Computed values

When Hf2Ni7 in C2/m, No. 12 is calculated with DFT (r2SCAN), the elastic constant (C11) is 345 GPa, the elastic constant (C12) is 162 GPa, the elastic constant (C13) is 120 GPa, the elastic constant (C22) is 333 GPa, the elastic constant (C23) is 131 GPa and the elastic constant (C33) is 363 GPa.